First-principles data

compound; system; theory; remark; isotropic component of the ¹⁷O hyperfine tensor [MHz]; ¹⁷O hyperfine tensor eigenvalue closest to zero [MHz]; intermediate-magnitude principal component of the oxygen-17 hyperfine interaction [MHz]; ¹⁷O hyperfine tensor eigenvalue of greatest magnitude [MHz]
non-crystalline Ga-Zn oxide of metal composition Ga:Zn = 1:1; "O atom (neighbours Ga at 1.92 Å (which has 4 O), Ga at 1.92 Å (4 O), Zn at 2.14 Å (4 O), Zn at 2.15 Å (5 O); 5.27 Å from the defect) at an O vacancy holding one H (charge 0; as H on metal; the missing O was bonded to 2 Ga and 1 Zn; nearest metals Ga at 1.9 Å, Ga at 2.0 Å, Zn at 3.4 Å, Ga at 3.7 Å and Ga at 3.7 Å)"; HSE06 on r²SCAN geometries; "not checked against measurements; a learned potential made the glass; this form is never the stable one in HSE06"; -82.4; -74.8; -75.0; -97.4
a-InGaZnO (In:Ga:Zn = 1:2:1); "O atom (neighbours Zn at 1.91 Å (which has 4 O), Ga at 1.97 Å (4 O), Zn at 2.11 Å (5 O), In at 2.15 Å (6 O); 3.38 Å from the defect) at an O vacancy holding one H (charge 0; as H on metal; the missing O was bonded to 1 In, 1 Ga and 1 Zn; nearest metals Zn at 1.7 Å, Ga at 2.0 Å, In at 2.6 Å, Ga at 3.1 Å and Ga at 3.3 Å)"; DFT (r2SCAN); "not checked against measurements; a learned potential made the glass; it may ionize in a larger cell; this form is never the stable one in HSE06"; -47.3; -39.7; -39.8; -62.3